According to PET-MAD-S 1.6 (machine-learned potential), Zr2PtPd (Cmmm) has a K0 of 132 GPa.
According to PBEsol+DMFT, Al3In2NiY3 (P-62m, no. 189) has a maximum dynamically screened moment of a d shell in the paramagnetic state of 0.000 μB, a maximum equal-time d-shell moment of 1.014 μB and a quasiparticle mass enhancement of 1.029.
According to HSE06 hybrid DFT, VNb8 (I4/mmm, no. 139) has a DOS within ~0.2 eV of EF of 1.169 states/eV per atom.
At the HSEsol level, CuIrTi (Cmcm, no. 63) (pressure: 2.5 GPa) shows a V/N of 13.5 Å^3/atom.
According to G0W0+BSE, Si2CN4 (Aea2) (+0.75% shear strain between [001] and [100]) has an electron–hole binding energy of the lowest direct excitonic state of 1.554 eV and a 589 nm refractive index with excitonic contributions included of 1.850.
According to r2SCAN meta-GGA, CdUNAs (R-3m, no. 166) has a DOS within ~0.2 eV of EF of 0.660 states/eV per atom, a spin polarisation near the Fermi level of 51.87 % and a maximum local spin moment of 1.497 μB.
At the HISS level, PbGe8Si3 (P3m1, no. 156) (applied [1-100]–[11-20] shear of +1.5%) (remark: doubtful: the k-mesh, or the interpolation on it, may be too coarse) shows a strain energy per atom of 1.448 meV atom⁻¹ and a shear component of the stress tensor of 1.244 GPa.
According to PET-MAD-S 1.6 (machine-learned potential), TaCaN2 (R-3m, no. 166) (remark: without LO-TO splitting) has a maximum zone-center phonon frequency (no LO-TO splitting) of 653 cm-1.
According to GAM, GaCuPdMg (F-43m, no. 216) has a V/N of 15.2 Å^3/atom.
At the PET-OMat-S (machine-learned potential) level, SnPb3O6 (R-3, no. 148) (remark: without LO-TO splitting) shows a maximum zone-center phonon frequency (no LO-TO splitting) of 598 cm-1.
At the HSE06+D3(BJ) level, ZnCuCa2 (R3m, no. 160) shows a computed electronic band gap of 0.00 eV.
According to r2SCAN meta-GGA, PdLaGe2Si (I4mm, no. 107) ((100) biaxial strain, ε∥ = +2%, ε⊥ = 0) (remark: without LO-TO splitting) has a maximum zone-center phonon frequency (no LO-TO splitting) of 311 cm-1.
According to RS-DDH, CaV2O6 (C2/m) (-4.5% biaxial strain in the (001) plane, other dimensions held) has a computed lowest direct band-gap energy E_dir of 5.385 eV.
At the mBEEF level, Bi2SrS4 (R-3m, no. 166) shows a computed lowest direct band-gap energy E_dir of 1.524 eV.
According to HSE06 hybrid DFT, Y3Zn (P4/mmm) (remark: doubtful: it includes the strain energy of another functional's geometry) has a ΔHf of -0.18 eV per atom.
At the r²SCAN+D3(BJ) level, Lu4Sr3O9 (R3, no. 146) shows a computed electronic band gap of 3.83 eV.